Formula  Symmetry  Case  Functional  Result
CuSnZr  P63mc  (11-20) surface, 6.6 Å thin film  DFT (PBEsol)  density of electronic states g(E) within roughly 0.2 eV on either side of the Fermi level 0.796 states/eV per atom
NbSnTi2  Ama2  (110) surface, 8.5 Å thin film  r2SCAN meta-GGA  average nearest-neighbor distance ⟨d_NN⟩ 2.682 angstrom; film thickness (nucleus to nucleus) 7.043 angstrom; shortest interatomic distance d_min 2.595 angstrom
Al5Si  P-62m  (10-10) surface, 16.9 Å film  HSE12s  computed bandgap 0.00 eV
NaBaIrH6  F-43m  Ru substituting for Ir, 1 in 4  HSE06 hybrid DFT  net spin magnetisation per cell 1 μ_B; largest atomic spin magnetic moment 0.940 μ_B